DFT results

Within GGA-PBEsol, CdZnC4N4S4 (space group I-4) (-1.2% biaxial strain in the (001) plane) is found to have a calculated minimum vertical band gap of 3.682 eV.